Computed values

Q: What does HSE06 give for an As vacancy near the interface of Al₂O₃ on As-terminated GaAs(001) (top interface Al₂O₃/GaAs(001) with As termination, no. 1, 0.7 Å on the GaAs side) (remark: one site in one model; one charge is only metastable; includes a wider rearrangement of the stack; the defect moves or rebonds away from this site; the carrier is trapped on other atoms nearby; this method missed its lab check)?
A: The ε(-1/-2) − E_VBM, GaAs is 1.57 eV.

Task: estimate the HISS result for an O monovacancy near the interface of HfO₂-capped, Ga-terminated GaAs(001) (4.4 Å into the amorphous HfO2 from interface 2, the lower cation-terminated (001) face of GaAs against HfO2, at a site bonded to 3 Hf) (remark: one site in one model; one charge is only metastable; the same calculation in HSE06 missed its lab check).
Answer: ε(+1/0) − E_VBM, GaAs 1.96 eV